| compound | space group | experiment | theory | calculated smallest valence-to-conduction band separation at the same k-point [eV] |
|---|---|---|---|---|
| hexagonal CaZnOS | #186 | band gap 3.7 eV (hexagonal) | HSE | 4.04 |
| tetragonal Rb2K5O2Br3 | #139 | - | HSE | 2.13 |
| monoclinic BeAlSiO4(OH) | #14 | - | HSE | 7.67 |
| KPN2 | I-42d | - | HSE | 5.27 |